First-principles data

| crystal | space group | system | functional | remark | result |
|---|---|---|---|---|---|
| TaCo2Al | P4/mmm | - | r2SCAN | - | near-Fermi-level density of states (DOS, window half-width ≈ 0.2 eV) 0.348 states/eV per atom; mean magnitude of the group velocity on the Fermi surface 4.164 10⁵ m/s; spin polarization P close to the Fermi level 90.15 %; isotropic shear modulus μ (Hill approximation) 107.5 GPa; VRH Young's modulus 274.1 GPa; C11 356.7 GPa |
| Pb2BiTaO6 | Amm2, orthorhombic | applied [001]–[100] shear of +2.25% | r2SCAN | - | calculated bandgap energy 2.00 eV |
| Sn3Si2Ge5 | R3m, rhombohedral | [0001] axis strained by +1.6%, remaining dimensions unchanged | revPBE+D3(BJ) | - | near-Fermi-level density of states (DOS, window half-width ≈ 0.2 eV) 0.067 states/eV per atom |
| Sc5Al2N7 | C2/m, monoclinic | - | MS2 | doubtful: it includes the strain energy of another functional's geometry | ΔEf -1.76 eV per atom |
| ZrMoN2 | P-6m2 | -0.5% biaxial strain in the (0001) plane | vdW-DF-cx | - | calculated bandgap energy 0.00 eV |
| Tm5NiBi9 | P4/n, tetragonal | - | PBE | - | ΔEf -0.41 eV per atom |
| HfTi5N6 | P2/m | -1.2% biaxial strain in the (001) plane | PET-OMat-S (machine-learned potential) | - | cell volume per atom 9.9 Å3/atom |
| SnTe2 | Pa-3 | - | HSE06 | - | calculated bandgap energy 0.00 eV |
| AlB5N3P3 | Amm2, orthorhombic | - | r2SCAN | - | near-Fermi-level density of states (DOS, window half-width ≈ 0.4 eV) 0.279 states/eV per atom |
| In3GaSe2S2 | P3m1 | -3% biaxial strain in the (0001) plane | PBE+D3(BJ) | - | cell volume per atom 25.5 Å3/atom |
| SnGeSi6 | P-42m, tetragonal | under 1.5 GPa | PBE0@PBE | - | calculated min. direct gap 1.226 eV |
| RhCoCuNi | Pmm2, orthorhombic | Pmm2 site ordering, fraction of unlike pairs = 100% | PBE | - | net spin moment 0.85 μ_B/atom |
| InSe (indium monoselenide) | - | sheet, ε_biax = +0.75% in plane | MS2 | - | valence band maximum below the vacuum level 6.13 eV |
| Sb2Se3 (antimony triselenide) | Pnma, orthorhombic | - | PBE+D3(BJ) | - | hole effective mass (harmonic mean over directions) 0.414 m_0 |
| LiCu2 | P-3m1, trigonal | - | PBEsol | - | near-Fermi-level density of states (DOS, window half-width ≈ 0.2 eV) 0.290 states/eV per atom; mean magnitude of the group velocity on the Fermi surface 9.366 10⁵ m/s; isotropic shear modulus μ (Hill approximation) 36.94 GPa; VRH Young's modulus 97.80 GPa; C11 184.6 GPa; C12 79.29 GPa |
| ScInAlGaN4 | Imma, orthorhombic | +0.8% biaxial strain parallel to (010) | PBEsol | - | CBM effective mass 0.23 m_0 |